First-principles data

When Ti replacing Sc in InN2Sc (R-3m) (substituted fraction x = 1/7) is calculated with PBE (remark: doubtful: the moment doesn't fit the electron count, so bands are partly filled on this k-mesh), the total spin magnetic moment of the cell is 0.841 μ_B and the largest single-site spin moment (m_max) is 0.435 μ_B.
When Ti replacing Nb in Li2NbO6Ta (R3) (substituted fraction x = 1/4) is calculated with PBEsol (remark: doubtful), the total spin magnetic moment of the cell is 0.999 μ_B and the largest single-site spin moment (m_max) is 0.102 μ_B.
When Sb replacing S (site 1 of 5) in Cd2S5Zn3 (R3m) (6.67% Sb doping) is calculated with PBE (remark: doubtful: the moment doesn't fit the electron count, so bands are partly filled on this k-mesh), the total spin magnetic moment of the cell is 0.553 μ_B and the largest single-site spin moment (m_max) is 0.129 μ_B.
When a neutral Al-on-Sb antisite (next to 1 Al and 3 In) in InAlSb2 (P3m1) (36-atom cell) is calculated with HSE06 (remark: doubtful: the k-mesh, or the interpolation on it, may be too coarse), the total spin magnetic moment of the cell is 2 μ_B and the largest single-site spin moment (m_max) is 0.106 μ_B.
When Ge replacing Sc (9-fold site) in SbScSeTe2 (Cm) (substituted fraction x = 1/6) is calculated with PBE+D3(BJ) (remark: doubtful), the total spin magnetic moment of the cell is 0.225 μ_B and the largest single-site spin moment (m_max) is 0.046 μ_B.
When In replacing Pb in cotunnite (lead chloride) (Pnma) (substituted fraction x = 1/8) is calculated with LDA, the total spin magnetic moment of the cell is 1 μ_B and the largest single-site spin moment (m_max) is 0.437 μ_B.
When Zn replacing Cu in 3R-CuLaO2 (substituted fraction x = 1/8) is calculated with PBEsol, the total spin magnetic moment of the cell is 1 μ_B and the largest single-site spin moment (m_max) is 0.115 μ_B.
We ran PBEsol on Sn replacing As in As2Cs2Si (Ibam) (25% Sn doping) (remark: doubtful: the moment doesn't fit the electron count, so bands are partly filled on this k-mesh) and found that its total spin magnetic moment of the cell is 0.776 μ_B and its largest single-site spin moment (m_max) is 0.136 μ_B.
When In substituting for Zn in Zn4TeSe3 (P-43m) (1 in 16) is calculated with PBE (remark: doubtful), the total spin magnetic moment of the cell is 0.923 μ_B.
We ran r²SCAN+D3(BJ) on N replacing O in ilmenite-type lithium niobate (substituted fraction x = 1/24) and found that its total spin magnetic moment of the cell is 1 μ_B and its largest single-site spin moment (m_max) is 0.605 μ_B.
We ran LDA on a neutral vacancy on the Ge sublattice in a sheet of GST124 (GeSb2Te4) (28-atom host supercell) and found that its total spin magnetic moment of the cell is 0.000 μ_B and its largest single-site spin moment (m_max) is 0.000 μ_B.
When Ta replacing Os in pyrite-type osmium disulfide (Pa-3) (25% Ta doping) is calculated with HSE06 (remark: doubtful), the total spin magnetic moment of the cell is 0.407 μ_B and the largest single-site spin moment (m_max) is 0.162 μ_B.
We ran PBEsol on Sn replacing Ga (site 3 of 3) in AlGa3O6 (Cm) (substituted fraction x = 1/9) (remark: doubtful) and found that its total spin magnetic moment of the cell is 0.211 μ_B and its largest single-site spin moment (m_max) is 0.025 μ_B.
We ran PBEsol on Sb replacing W (next to 6 Se) in SSeW (P-6m2) (substituted fraction x = 1/12) (remark: doubtful) and found that its total spin magnetic moment of the cell is 0.184 μ_B and its largest single-site spin moment (m_max) is 0.063 μ_B.
When Fe substituting for Zn (site 1 of 2) in MgZn4O5 (Imm2) (25% Fe) is calculated with PBEsol (remark: doubtful: the moment doesn't fit the electron count, so bands are partly filled on this k-mesh), the total spin magnetic moment of the cell is 4.152 μ_B and the largest single-site spin moment (m_max) is 3.221 μ_B.
When N replacing O (next to 1 Ge and 2 Si) in GeO4Si (Cmmm) (substituted fraction x = 1/16) is calculated with PBEsol (remark: doubtful), the total spin magnetic moment of the cell is 1 μ_B and the largest single-site spin moment (m_max) is 0.294 μ_B.
We ran PBE on C substituting for N (site 2 of 2) in orthorhombic MgGeN2 (Pna21) (1 in 16) and found that its total spin magnetic moment of the cell is 1 μ_B and its largest single-site spin moment (m_max) is 0.761 μ_B.
When C replacing N (site 5 of 8) in Ge5N8Si (Pm) (substituted fraction x = 1/16) is calculated with AM05, the total spin magnetic moment of the cell is 0.999 μ_B and the largest single-site spin moment (m_max) is 0.374 μ_B.
When a neutral Sc interstitial in half-Heusler ScNiSb (F-43m) (24-atom cell) is calculated with mBJ (remark: doubtful: the moment doesn't fit the electron count, so bands are partly filled on this k-mesh), the total spin magnetic moment of the cell is 1.187 μ_B and the largest single-site spin moment (m_max) is 0.328 μ_B.
When a neutral Si vacancy in SnSiO4 (Cmmm) (under +2% of biaxial strain in the (001) plane ({001} on the underlying tetragonal axes), 24-atom cell) is calculated with r2SCAN, the total spin magnetic moment of the cell is 4 μ_B and the largest single-site spin moment (m_max) is 0.565 μ_B.
When a neutral vacancy on the Ge sublattice in cubic dicalcium germanide (48-atom host supercell) is calculated with LDA, the total spin magnetic moment of the cell is 0.002 μ_B and the largest single-site spin moment (m_max) is 0.000 μ_B.
When C replacing N (site 4 of 4) in Ga3InN4 (Pc) (12.5% C doping) is calculated with r²SCAN+rVV10 (remark: doubtful: the moment doesn't fit the electron count, so bands are partly filled on this k-mesh), the total spin magnetic moment of the cell is 0.839 μ_B and the largest single-site spin moment (m_max) is 0.215 μ_B.
We ran PBE on a neutral Ag-on-Ga antisite in Ag2GaInS4 (I-4) (32-atom host supercell) (remark: doubtful) and found that its total spin magnetic moment of the cell is 0.126 μ_B and its largest single-site spin moment (m_max) is 0.010 μ_B.
We ran r2SCAN on a neutral vacancy on the Mg sublattice in MgSe3Zn2 (P3m1) (24-atom host supercell) (remark: doubtful: the moment doesn't fit the electron count, so bands are partly filled on this k-mesh) and found that its total spin magnetic moment of the cell is 1.242 μ_B and its largest single-site spin moment (m_max) is 0.213 μ_B.
When Al substituting for Ge in a sheet of GeSe (25% Al) is calculated with PW91 (remark: doubtful), the total spin magnetic moment of the cell is 0.231 μ_B and the largest single-site spin moment (m_max) is 0.169 μ_B.
When Ge replacing Al (site 3 of 4) in kyanite (Al2O5Si) (substituted fraction x = 1/8) is calculated with TPSS (remark: doubtful), the total spin magnetic moment of the cell is 0.500 μ_B and the largest single-site spin moment (m_max) is 0.191 μ_B.
We ran r2SCAN on a neutral Ge vacancy in Mg2GeSiO6 (R3) (40-atom cell) and found that its total spin magnetic moment of the cell is 4 μ_B and its largest single-site spin moment (m_max) is 0.532 μ_B.
We ran PBEsol on a neutral vacancy on the P sublattice in In3PSb2 (Cm) (30-atom host supercell) (remark: doubtful) and found that its total spin magnetic moment of the cell is 0.116 μ_B and its largest single-site spin moment (m_max) is 0.011 μ_B.
When As replacing Se (next to 3 Bi) in Bi2MnSe2Te2 (P1) (substituted fraction x = 1/8) is calculated with r²SCAN+rVV10 (remark: doubtful: the moment doesn't fit the electron count, so bands are partly filled on this k-mesh), the total spin magnetic moment of the cell is 0.817 μ_B and the largest single-site spin moment (m_max) is 4.312 μ_B.
We ran revTPSS on Mg replacing Sc in Al2InN5Sc2 (R-3m) (25% Mg doping) (remark: doubtful) and found that its total spin magnetic moment of the cell is 0.005 μ_B and its largest single-site spin moment (m_max) is 0.085 μ_B.
When N substituting for O (next to 1 W) in WO3 (P-421m) (4.17% N) is calculated with r2SCAN, the total spin magnetic moment of the cell is 1 μ_B and the largest single-site spin moment (m_max) is 0.526 μ_B.
When P replacing C (next to 3 Si and 1 Ti) in C2SiTi (R3m) (7.14% P doping) is calculated with PW91 (remark: doubtful), the total spin magnetic moment of the cell is 0.001 μ_B and the largest single-site spin moment (m_max) is 0.000 μ_B.